DFT results

1. theta-alumina (space group C2/m), Er atom occupying an Al lattice site (4-fold site), 1 in 24: PBEsol net spin moment of the cell 3 μB, largest spin moment on one atom 2.862 μB
2. tetragonal Ba2 H6 Li1 Na1 (space group P4/mmm), neutral Ba antisite on the Li site, 40-atom cell: PBEsol (remark: doubtful: the moment doesn't fit the electron count, so bands are partly filled on this k-mesh) net spin moment of the cell 0.778 μB, largest spin moment on one atom 0.047 μB